DFT results

| Crystal | Symmetry | Case | Functional | Remark | Result |
|---|---|---|---|---|---|
| ClFTi | No. 194 | - | LDA | - | density of states within about 0.2 eV of the Fermi energy 0.753 states/eV per atom; spin polarization around the Fermi energy 46.97 %; largest on-site spin moment 0.460 Bohr magnetons |
| FePtNi | P3m1 | (11-20) surface, 4.0 Å film | PBE | - | density of states within about 0.2 eV of the Fermi energy 1.127 states/eV per atom; spin polarization around the Fermi energy -60.99 %; largest on-site spin moment 3.002 Bohr magnetons |
| C₂MoW(100) surface | No. 44 | 5.8 Å film | PBE | - | density of states within about 0.2 eV of the Fermi energy 0.585 states/eV per atom |
| sudovikovite (PtSe₂) | - | 2D sheet, 4 layers | rev-vdW-DF2 | doubtful | density of states within about 0.2 eV of the Fermi energy 0.166 states/eV per atom |
| Ti₂Zr(101̄0) surface | No. 191 | 16.1 Å film | WC | - | density of states within about 0.2 eV of the Fermi energy 1.343 states/eV per atom |
| Bi2Te3-type In₂Te₃ | - | 2D sheet, 1 layer | PBE+D3(BJ) | - | density of states within about 0.2 eV of the Fermi energy 0.396 states/eV per atom |
| MnSb₄ | - | thin film exposing the (110) face, about 8 Å thick | LDA (VWN) | - | density of states within about 0.2 eV of the Fermi energy 0.595 states/eV per atom; spin polarization around the Fermi energy 4.32 %; largest on-site spin moment 3.317 Bohr magnetons |
| PdSn₄(001) surface | No. 68 | 9.6 Å film | r²SCAN | - | density of states within about 0.2 eV of the Fermi energy 0.443 states/eV per atom |